Simulation summary

compound & space group & functional & result \\
\hline
gold ruthenium selenide Au$_{2}$RuSe$_{3}$ & Pm, no. 6 & r²SCAN+rVV10 & density 10.21 g/cm³; energy above competing phases 83 meV/atom; cohesive energy 3.96 eV/atom; states at Fermi level 0.14 per eV per atom \\
GaTi4O8 & Cm & r²SCAN+U & density 4.19 g/cm³; states at Fermi level 0.136 per eV per atom \\
intermetallic Ca$_{2}$Ti & P2/c, no. 13 & optB86b-vdW & density 2.38 g/cm³; energy above competing phases 482 meV/atom; states at Fermi level 1.13 per eV per atom \\
zirconium tantalum carbide ZrTa$_{2}$C$_{2}$ & Cm, no. 8 & DFT (r2SCAN) & density 11.59 g/cm³; energy above competing phases 109 meV/atom; cohesive energy 8.08 eV/atom; states at Fermi level 0.32 per eV per atom \\
intermetallic YOsAl & Imma, no. 74 & DFT (r2SCAN) & density 9.24 g/cm³; energy above competing phases 54 meV/atom; cohesive energy 5.78 eV/atom; states at Fermi level 0.86 per eV per atom \\
barium yttrium bismuth oxide Ba$_{2}$YBiO$_{6}$ & R$\bar{3}$, no. 148 & r²SCAN+rVV10 & density 7.07 g/cm³; energy above competing phases -99 meV/atom; cohesive energy 5.59 eV/atom \\
Sc$_{2}$Mn$_{2}$Lu$_{2}$Tl$_{3}$NaS$_{10}$ & P3m1, no. 156 & DFT (r2SCAN) & density 5.45 g/cm³; energy above competing phases 10 meV/atom; cohesive energy 4.61 eV/atom \\
Au$_{3}$SbSe$_{4}$ & P$\bar{1}$, no. 2 & r²SCAN+rVV10 & density 9.03 g/cm³; energy above competing phases 60 meV/atom; cohesive energy 3.22 eV/atom; states at Fermi level 0.07 per eV per atom \\
nickel titanium molybdenum oxide NiTiMoO$_{6}$ & Cm, no. 8 & r²SCAN+U & density 4.77 g/cm³; energy above competing phases 110 meV/atom \\
beryllium aluminum oxide Be$_{2}$Al$_{2}$O$_{5}$ & C2/c, no. 15 & DFT (r2SCAN) & density 3.52 g/cm³; energy above competing phases 109 meV/atom; cohesive energy 6.28 eV/atom \\
MgSi$_{2}$Se$_{5}$ & C2/c, no. 15 & r²SCAN+rVV10 & density 3.85 g/cm³; energy above competing phases 45 meV/atom; cohesive energy 3.83 eV/atom \\
Li6MgSe4 & P-42m & DFT (r2SCAN) & density 2.95 g/cm³; energy above competing phases 39 meV/atom; cohesive energy 3.33 eV/atom \\